Computed values

Ba2CdZnO2S2 (P3m1) by LDA+U -> electron effective mass 0.26 m_e